Computed values

amorphous Hf$_{0.5}$Zr$_{0.5}$O$_{2}$ on an amorphous SiO$_{2}$ substrate, O atom (bonded to 1 Si at 1.65 Å and 2 Hf at 2.09 to 2.58 Å; 3.5 Å from the defect's centre; 0.9 Å into the amorphous SiO2 from the interface) at interstitial H (charge +1; 2.0 Å into the amorphous SiO2 from the interface) in a stack by PBEsol ΔSCF on HSE06 geometries (remark: atoms' shifts narrowly missed their lab check; one small model of the interface) => final-state (screening) part of the O 1s shift (relative to the same atom without the defect) 0.00 eV
protonolysis reaction WOF$_{4}$(g) + PH$_{3}$(g) → WO(PH$_{2}$)F$_{3}$(g) + HF(g) by ωB97X-D3(BJ) => W-P distance (new bond in the first product) 2.47 Å, W-P Mayer bond order (new bond in the first product) 1.06, Hirshfeld charge on the W in the first product 0.85 e, H-F distance (new bond in the second product) 0.93 Å, H-F Mayer bond order (new bond in the second product) 0.97
formation of [Ge(C$_{7}$H$_{4}$O$_{3}$)(OH)$_{4}$]²⁻ and 2 H$_{2}$O from [Ge(OH)$_{6}$]²⁻ and C$_{7}$H$_{6}$O$_{3}$ in aqueous solution, ligand, in any protonation state: salicylate by PBE0-D3(BJ)/SMD//B3LYP-D4 with no outer waters (remark: not checked against measurements, and ωB97M-V/SMD's mean absolute error on binding constants is 9.3 log units) => log10 of the equilibrium constant at 25 °C 13.5
elemental silicon (Si), pair made of a substitutional Se dopant and a substitutional Se dopant, charge +1, spin 1/2, about D3d symmetry, nucleus: Se with 3 Si at 2.40 Å, part of the defect, 2.4 Å from the atom with the most spin, mean of 2 alike by HSE (remark: probably depends on the cell's size; sensitive to the k-mesh) => net spin on the atom (in its Voronoi cell) 0.017 electrons, net s spin on the atom (in its PAW sphere) 0.018 electrons, net p spin on the atom (in its PAW sphere) -0.009 electrons, net d spin on the atom (in its PAW sphere) 0.002 electrons